Simulation summary

DD-PBE0 on HSE06 geometries run on c-elemental silicon, Zn_Si-Zn_Si, charge +1, spin 1/2, about C2h symmetry, nucleus: Si with 4 Si at 2.35 to 2.36 Å, 5.9 Å from the atom with the most spin, mean of 4 alike (remark: probably depends on the cell's size; sensitive to the k-mesh) finished: net spin on the atom (in its Voronoi cell) = 0.007 electrons